Calculated properties

| compound | symmetry | theory | atomic volume [Å³ per atom] |
|---|---|---|---|
| CdSc2S4 | R-3m | HSE06+D3 | 21 |
| trigonal PtNbSTe₃ | P3m1 | optPBE-vdW | 27 |